Calculated properties

Si(100)-(2×1), with one OH and one H on each dimer, and every OH on the same side of the row, O atom (in a molecule with no bond to the surface; bonded to C and Si; accepting 2 H bonds from O) of intact adsorbed SiMe3(OMe), coverage 0.85 per nm²; r²SCAN+rVV10 (remark: the surface is metastable, as it has a lower form); bond length O-C 1.43 Å; bond length O-Si 1.69 Å; shortest hydrogen-bond length from H to its acceptor (accepted from O) 1.79 Å; height above the adsorbate-free surface's top heavy atom 1.8 Å
(0001)-oriented β-Si3N4 with 6.0 NH2 and 6.0 NH surface species per nm², band of the C-C stretch of C bonded to three C and Ru (mixed with the antisymmetric deformation of CH3 bonded to C; one mode per cell) at the reacting site after the step Ru(dmbd)(CO)3 → Ru(dmbd)(CO)2* + CO (dmbd = 2,3-dimethylbutadiene), 1.5 nm² surface cell; r²SCAN+rVV10 (remark: not checked against measurements; the product may have lower forms); infrared intensity (per cell, field normal to the surface) 0.1 km/mol
Ga2O3 in the amorphous state, Ga atom (bonded to 4 O at 1.79 to 1.93 Å) (the higher in coupling of 2 such), quenched structure 6, no defects; HSE06 on r²SCAN geometries (remark: such values missed their lab check; a learned potential made the glass); quadrupole coupling C_Q of ⁷¹Ga 21.7 MHz
AlTi2N (P63/mmc, #194), C_i diffusion, C substitutional on a N site by kick-out in the ground state, highest saddle of 3D migration, C coordinated by 1 N; r²SCAN; vibrational energy ħω of C in the fixed host (lower of two modes across the path) 54 meV; vibrational energy ħω of C in the fixed host (higher of two modes across the path) 117 meV
a-GaZnO (Ga:Zn = 1:2), Zn atom (bonded to 5 O; 3.61 Å from the defect) at an O vacancy holding one H (charge +1; as H on metal; the missing O was bonded to 1 Ga and 2 Zn; nearest metals Ga at 1.7 Å, Zn at 1.9 Å, Zn at 3.3 Å, Zn at 3.3 Å and Ga at 3.3 Å); r²SCAN (remark: such values missed their lab check; a learned potential made the glass); quadrupole coupling C_Q of ⁶⁷Zn 10.5 MHz; field-gradient asymmetry η 0.33
F on O's site in amorphous In-Ga-Zn oxide (In:Ga:Zn = 1:1:2), at an O site originally bonded to Zn at 1.97 Å, In at 2.12 Å, In at 2.17 Å, In at 2.30 Å; HSE06 (relaxed in HSE06) (remark: a learned potential made the glass; not checked against measurements; one site in one model; one of its charges may have a lower form; includes a lasting rearrangement of the glass); transition level below conduction band (+1/-1) -0.12 eV
Ta (Im-3m, #229), substitutional Al on the Ta site at the 1/2⟨111⟩ edge dislocation, b = 1/2⟨111⟩, ξ ∥ ⟨112⟩, (110) glide plane, defect repeated periodically every 8.0 Å along the line; PBEsol; distance from Al to its nearest atom (at the core) 2.59 Å; Löwdin charge of Al (at the core) -0.55 e; distance of its best site from the core's centre 0.8 Å; excess Voronoi volume of its best site in the clean core -2.7 %
alpha-quartz SiO2 (P3221), Mg on Si's site next to interstitial Li, charge 0, spin 1/2, about C1 symmetry, nucleus: O with 2 Si at 1.60 to 1.63 Å, 2.53 Å from the atom with the most spin; HSE06; principal ¹⁷O hyperfine value (smallest in size) 0.14 MHz; principal ¹⁷O hyperfine value (middle in size) 0.39 MHz; principal ¹⁷O hyperfine value (largest in size) -28.8 MHz; core-polarization part of the isotropic ¹⁷O hyperfine coupling 7.72 MHz
a-InZnO (In:Zn = 1:2), O atom (neighbours Zn at 2.04 Å (which has 4 O), In at 2.12 Å (5 O), In at 2.16 Å (6 O), In at 2.25 Å (6 O)), sample 1, generated by quenching, no defect introduced, smeared by 1 eV, energy axis anchored to the peak position measured for ZnO; r²SCAN with half a core hole (remark: such values missed their lab check; a learned potential made the glass); onset of the O K-edge absorption (where the cross-section reaches 0.25 Mb) 531.51 eV; centroid of the O K-edge absorption (over 528 to 548 eV) 538.40 eV; peak energy of the O K-edge absorption (1st of 2 peaks) 534.7 eV; peak energy of the O K-edge absorption (2nd of 2 peaks) 538.1 eV
the aqueous conversion of [In(C3H7NO2)(OH)(H2O)4]²⁺ (octahedral, singlet, ligand bound by 1 carboxyl O, protonated at amine N) to [In(C3H6NO2)(H2O)4]²⁺ (octahedral, singlet, ligand bound by 1 amine N and 1 carboxyl O), balanced by liquid water; ligand, in any protonation state: L-alaninate; ωB97M-V/SMD//B3LYP-D4 with no outer waters (remark: not checked against measurements); standard Gibbs energy change at 25 °C -4.9 kJ/mol
ZnInGaO4 (R3m), W on In's site, ordered model, charge +3; r²SCAN + T-matrix (remark: not checked against measurements; the defect's scattering is probably a little low; a charged defect's resonance can depend on the cell's size; the change in the bonds probably reaches beyond the atoms calculated; the real, disordered material conducts heat much less well); lowest resonant phonon-scattering frequency (sharp or broad, from the scattering phase shifts) 1.6 THz
AlN(0001) with F:Al(top) = 3:4 after 4.0 HF per nm² have adsorbed, removal of one surface atom as NH3(g), 1.00 nm² supercell; rev-vdW-DF2//r²SCAN+rVV10 (remark: not checked against measurements; a rebuilt layer, which a real surface needn't reach; an upper bound; the polar slab has an unscreened field); removal energy (at the easiest site found, with any ligands taken from the surface) 2.52 eV
TiC (Fm-3m), F trapped at a vacancy of C, F next to 6 Ti; r²SCAN (remark: rough, from a coarse k-mesh); relaxation volume 1.8 Å³
Nb2N (P-31m, #162), Sb_i diffusion; r²SCAN; Bader charge of Sb (in the lowest state) -0.97 e; magnetic moment of Sb (in the lowest state) 0 μB; relaxation volume (in the lowest state) 29.0 Å³; shortest Sb-Nb distance (in the lowest state) 2.54 Å; shortest Sb-N distance (in the lowest state) 2.95 Å
hexagonal La2O3 (P-3m1), Al on La's site next to interstitial H, charge 0, spin 1/2, about C1 symmetry, nucleus: Al with 4 O at 1.79 to 1.80 Å, part of the defect, 4.08 Å from the atom with the most spin; HSE06 (remark: this charge is never the stable one; the cell is far too small for this state); quadrupole coupling eQVzz/h of ²⁷Al 7.11 MHz; field-gradient asymmetry η 0.47; net spin on the atom (in its Voronoi cell) 0.003 electrons; net s spin on the atom (in its PAW sphere) 0.001 electrons; net d spin on the atom (in its PAW sphere) 0.001 electrons
Zr(NMe2)4 adsorbed on bare Cu2O(111), adsorbed as the whole molecule, 0.81 per square nanometre; ωB97M-V//r²SCAN+rVV10 (remark: not checked against measurements); adsorption energy (negative if bound) -4.38 eV
the reaction CH3OH* → CH3O* + H* on Ru(10-15) precovered with 1.8 acac per nm², 1.69 nm² cell, acac: acetylacetonate; r²SCAN+rVV10//rev-vdW-DF2 (remark: the same calculation in rev-vdW-DF2 missed its lab check on clean surfaces' barriers; the barrier may be too high, as the path starts above the reactants' lowest state; any barrier to entering the layer is left out); energy of the transition state relative to the gas-phase reactant -0.34 eV
tungstenite (WS2) (P63/mmc, #194), point defect H_i, μ_tot(q = 0) = 1 μB, μ_tot(q = -1) = 0 μB; r²SCAN (remark: this method missed its lab check); transition level above valence band (0/-1) 0.89 eV; transition level below conduction band (0/-1) 0.20 eV
Cu (Fm-3m, #225), (111) cleavage with Ag replacing Cu atoms at the fracture plane, Γ_Ag = 6.03 nm⁻² (1 per 3 primitive 2D cells), cell charge q = 0, cleaved between atomic planes spaced by 2.06 Å; r²SCAN (remark: not checked against measurements); relaxed work of separation (both faces together) 2.61 J/m²
a-InGaZnO (In:Ga:Zn = 1:1:4), Ga atom (bonded to 4 O; 3.23 Å from the defect) at interstitial H (charge -1; as a hydroxyl; nearest metals Zn at 2.5 Å, Zn at 2.5 Å, Zn at 2.5 Å, Zn at 2.8 Å and Ga at 3.2 Å); r²SCAN (remark: not checked against measurements; a learned potential made the glass; it may ionize in a larger cell; metals trap two of the electrons, and in HSE06 such forms are almost never as stable as charge +1; without the cell's charged background, about 0.2 eV higher per unit of positive charge; with the core hole its sign may differ); initial-state Ga 1s binding-energy shift (relative to its element's mean in the defect-free film) -0.04 eV; initial-state Ga 1s binding-energy shift (relative to the same atom without the defect) -0.11 eV
inward diffusion of B on Mo/Si-terminated MoSi2 (110) (tetragonal), B areal density 1.9 nm⁻², from the energetically preferred site in the top 2.15 Å to that 2.15–4.3 Å below the surface; r²SCAN+rVV10 + harmonic transition-state theory on rescaled rev-vdW-DF2 geometries and vibrations (remark: not checked against measurements; metastable, as a structure with a displaced host atom lies lower; the saddle leads to a state with a displaced host atom); log10 of the rate constant in s⁻¹ (200 °C) -9.0; log10 of the rate constant in s⁻¹ (300 °C) -5.2; log10 of the rate constant in s⁻¹ (400 °C) -2.4
GaAs, nearest-neighbor N_As–Ga_As pair, charge 0, spin 1, about Cs symmetry, nucleus: Ga with 3 As at 2.44 to 2.45 Å and 1 Ga at 2.59 Å, 2.59 Å from the atom with the most spin, mean of 2 alike; r²SCAN on HSE06 geometries (remark: the ground state is unsure); net spin on the atom (in its Voronoi cell) 0.224 electrons
Ta2C (P-3m1, #164), cadmium impurity atoms dissolved, Δμi ≤ 0 and vacancy E_f ≥ 0 as the only bounds on the rich limits, no limits from other compounds; RPBE on r²SCAN geometries (remark: the same calculation in r2SCAN missed its lab check); equilibrium activation energy of diffusion by Ta vacancies, from its most stable site (Ta-rich) 7.90 eV; equilibrium activation energy of diffusion by Ta vacancies, from its most stable site (C-rich) 6.91 eV
gaseous RuEt, name: ethylruthenium; binary-encounter-Bethe (BEB) theory on Hartree-Fock orbitals with an ωB97M-V threshold (remark: not checked against measurements; a species has a lower, rearranged form); total electron-impact ionization cross section at 8 eV 0.234 Å²; total electron-impact ionization cross section at 10 eV 0.940 Å²; total electron-impact ionization cross section at 12 eV 1.82 Å²; total electron-impact ionization cross section at 15 eV 3.46 Å²; total electron-impact ionization cross section at 20 eV 6.27 Å²